First-principles data

## barium zincate (BaZnO2) (P3_121), (01-12) slab
HSE06, as a correction to r2SCAN results
ionization energy (HSE06): 5.84 eV
electron affinity χ calculated with HSE06: 1.90 eV

## Mg2AsN3 (Cmc2_1), (110) slab
HSE06, as a correction to r2SCAN results
ionization energy (HSE06): 6.43 eV
electron affinity χ calculated with HSE06: 2.32 eV

## orthorhombic calcium titanate (Pnma), (121) slab
HSE06, as a correction to r2SCAN results
ionization energy (HSE06): 7.51 eV
electron affinity χ calculated with HSE06: 3.58 eV